{"formula": "BiGe2SbSe5", "sg": "Cm, No. 8", "case": "+1% strain applied along the [100] axis", "xc": "DFT-PBEsol", "remark": "without LO-TO splitting", "highest zone-center phonon frequency [cm-1]": 185}
{"formula": "Ga5InSe3Te3", "sg": "Cm, No. 8", "case": "[010] axis strained by +2%, remaining dimensions unchanged", "xc": "r2SCAN+D3(BJ)", "energy relative to the unstrained cell [meV/atom]": 2.805, "uniaxial stress, positive in tension [GPa]": 1.534}
{"formula": "Rh5W3", "sg": "Amm2, No. 38", "case": "under an applied pressure of 1.5 GPa", "xc": "DFT-HSE06", "density of states within about 0.2 eV of the Fermi level [states/eV per atom]": 0.580}
{"formula": "AuO2Rb5Te", "sg": "P4/mmm, No. 123", "case": "lattice fixed to that of Rb5AgO2Te", "xc": "DFT-HSE06", "theoretical band gap [eV]": 2.32}